Ba₂Zn₃InGe₄ [P-4m2] by DFT (r2SCAN) → quadrupole coupling size (In) 109 MHz, highest NQR line (In) 18.2 MHz